Calculated properties

Formula	Symmetry	System	Functional	ε$_{zz}$ (z normal to the (0001) plane) [%]
ordered CuS$_{0.5}$Se$_{0.5}$	P3m1	(0001)-plane biaxial strain: -0.75%	DFT-PBEsol	0.452
Co$_3$ZnSi$_5$	P3m1	(0001)-plane biaxial strain: +2.4%	DFT-PBE	-2.526
3R-MoS$_2$	R3m	(0001)-plane biaxial strain: +1.5%	PBE+D3(BJ)	-0.789
GaAlP2	R3m	-4.5% biaxial strain in the (0001) plane	DFT-PBE	1.721
Nb2Mo2SSe7	P3m1	-1% biaxial strain in the (0001) plane	PBE+D3(BJ)	0.392
portlandite (CaH$_2$O$_2$)	-	(0001)-plane biaxial strain: -1.5%	PBE+D3(BJ)	0.746
Hf2Ta2TiSe10	P3m1	+1.5% biaxial strain in the (0001) plane	PBE+D3(BJ)	-0.682
ErSi2	P6/mmm	-1% biaxial strain in the (0001) plane	DFT-PBEsol	0.956